According to r²SCAN, LuTaO4 (P21/c, no. 14) has an absolute value of the nuclear quadrupole coupling constant of tantalum of 853 MHz and a highest NQR transition frequency for Ta of 165 MHz. According to r2SCAN+U, Cs2KPuCl6 (P21/c, no. 14) has an absolute value of the nuclear quadrupole coupling constant of potassium of 0.366 MHz and a highest NQR transition frequency for K of 0.205 MHz. According to r2SCAN+rVV10, La4As3 (I-43d, no. 220) has an absolute value of the nuclear quadrupole coupling constant of arsenic of 36.5 MHz and a highest NQR transition frequency for As of 18.3 MHz. According to r²SCAN, La2MnCo2 (Immm) has an absolute value of the nuclear quadrupole coupling constant of manganese of 61.6 MHz, a highest NQR transition frequency for Mn of 18.2 MHz, a V_zz(Co) of 3.06 ×10²¹ V/m², an EFG asymmetry (Co) of 0.69, an absolute value of the nuclear quadrupole coupling constant of cobalt of 31.1 MHz and a highest NQR transition frequency for Co of 6.33 MHz.